Calculated properties

monoclinic ZrHf2S4Se2 (Cm) was studied in rVV10, where its calculated smallest direct gap equals 1.391 eV. hexagonal-diamond germanium (+1.5% uniaxial strain along [1-100]) was studied in DFT (PBEsol), where its E_strained − E_unstrained equals 2.027 meV/atom and its longitudinal stress in uniaxial tension (+) or compression (−) equals 1.887 GPa. Within hybrid DFT (HSE06), orthorhombic BeCd5S4Se2 (Pmm2) is found to have a calculated smallest direct gap of 2.086 eV. Within DFT (PBEsol), orthorhombic ordered SrZn2In0.5Ga0.5Ge (Amm2) is found to have a bulk elastic modulus of 60 GPa. Within DFT (r2SCAN), cubic GaNiTa (F-43m) (-1% biaxial strain in the (001) plane) is found to have a frequency of the lowest Γ-point optical mode (negative values denote imaginary frequencies) of 198.8 cm⁻¹. Within DFT (PBEsol), NaAgMgSnS4 (I-4) is found to have an atomic volume of 24 Å3/atom. Within r2SCAN-L, tetragonal HgNiYGe2 (I-4m2) (+2.25% biaxial strain in the (001) plane) is found to have an atomic volume of 19 Å3/atom. Within MACE-MPA-0 (machine-learned potential), rhombohedral ordered AlAs0.5Sb0.5 (R3m) is found to have a bulk elastic modulus of 61 GPa.